According to PBEsol, monoclinic MgMnCo2Ag2 (#11) (-1.5% strain applied along the [001] axis) has a net spin moment of 0.85 μ_B/atom.
At the SCAN level, orthorhombic HAuO2 (#58) (under an applied pressure of 10 GPa) shows a N(E) within ~0.2 eV of E_F of 0.374 states/eV per atom.